formula & symmetry & case & method & remark & result \\
\hline
gas-phase DEA reaction Se(CF3)Cl + e⁻ → Se(CF3)⁻ + Cl & - & - & CCSD(T)//ωB97X-D3(BJ) & not checked against measurements & thermochemical onset at 0 K -0.40 eV \\
Σ3 (112)[1-10] symmetric tilt grain boundary in rock-salt HfN & - & - & PBEsol + Landauer transport & the same calculation in r2SCAN missed its lab check on pure metals' clean boundaries & resistance-area product 2.13 fΩ m²; mean electron reflectivity 71.3 %; Landauer conductance per unit area 0.3341 ×10¹⁵ S/m² \\
β-gallium oxide & - & tellurium replacing oxygen (Te(O)), O site with 3 Ga ligands, mean bond length 1.91 Å, net spin moment 0 μB when the charge is +6 and 1 μB when it is +5, metastable geometry at charge +6 & DD-r²SCAN & it has rearranged away from the named sites; the same atoms are lower as another defect; one charge is never the lowest (negative U); an unsure charge correction; the host also self-traps holes; such values missed their lab check & vertical optical emission energy, defect to valence band, charge +5 before capture 0.15 eV; vertical photoionization energy for hole emission from charge state +6 3.98 eV \\
Cu-for-Si substitution at the Σ5 (310)[001] STGB of fluorite CoSi2 & - & A = 0.89 nm² per solute & DFT-PBEsol & not checked against measurements; the fracture surfaces are metastable & solute-induced change in the work of separation per solute atom in the Rice-Wang model, lowest-energy site on either fracture surface (negative = embrittling) -0.35 eV \\
germanium & Fd-3m, #227 & tin at a substitutional germanium site at the extrinsic stacking fault on the (111) plane, defect charge of 0 & PBEsol on rescaled r²SCAN geometries (VASP) & not checked against measurements & segregation energy at the site closest to the fault plane (negative = bound) -0.011 eV; segregation energy at the lowest-energy site near the fault (negative = bound) -0.027 eV \\
C substituting for Si at the coincidence interface of B20 CoSi(001) with Ti-terminated TiN(111) & - & 1 solute per 1.15 nm², 6:15 surface unit cell match, twist angle 0°, TiN strain 1.5% and -2.4% & RPBE & not checked against measurements; an idealized interface, with no sites tried inside the TiN; the interface was relaxed in a higher electronic state & ΔE_seg for the lowest-energy segregation site, bulk CoSi substitutional reference (negative = attractive) -2.09 eV \\
amorphous phase of In-Ga-Zn-O with 2:1:1 cation stoichiometry & - & O atom (bonded to 2 In and 2 Ga; 3.13 Å from the defect) at an O vacancy (charge +2; the missing O was bonded to 2 In, 1 Ga and 1 Zn; nearest metals In at 2.1 Å, Zn at 2.4 Å, Ga at 2.4 Å, In at 2.7 Å and In at 3.5 Å) & LAK on r²SCAN geometries & such values missed their lab check; a learned potential made the glass; the structure isn't a minimum in HSE06 & C_Q(¹⁷O) 3.28 MHz \\
a-InGaZnO4 at a low density of 4.75 g/cm³ & - & O atom (bonded to 1 In, 1 Ga and 1 Zn at 1.83 to 2.10 Å), quenched structure 4, no defects & LAK on r²SCAN geometries & such values missed their lab check; a learned potential made the glass & C_Q(¹⁷O) 5.08 MHz \\